| crystal | symmetry | case | functional | remark | result |
|---|---|---|---|---|---|
| NiPdSi | P-62m | (11-21) surface, no spin | r²SCAN | - | surface energy σ 1.7 J m⁻² |
| DyMnOs | Imma | - | r²SCAN | 4f moments left out | net magnetic moment μ 0.0 μB/atom |
| Pd3Se4 | Fd-3m | (111) surface | r²SCAN | - | work function 5.0 eV |
| rubidium zirconium telluride Rb2ZrTe3 | P2_1/c, No. 14 | - | HSE06 | - | calculated band gap 0.8 eV |